First-principles data

Within r2SCAN, zirconium (Zr) (P6₃/mmc) (shear plane (10-10), shear direction [-12-10], remaining stresses zero) is found to have an interatomic distance of the Zr-Zr neighbours stretched most by the load at 7.9% strain in shear of 3.382 angstrom, an interatomic distance of the Zr-Zr neighbours stretched most by the load at 8.8% strain in shear of 3.402 angstrom, an interatomic distance of the Zr-Zr neighbours stretched most by the load at 9.6% strain in shear of 3.425 angstrom, an interatomic distance of the Zr-Zr neighbours stretched most by the load at 10.5% strain in shear of 3.451 angstrom and an interatomic distance of the Zr-Zr neighbours stretched most by the load at 14% strain in shear of 3.544 angstrom.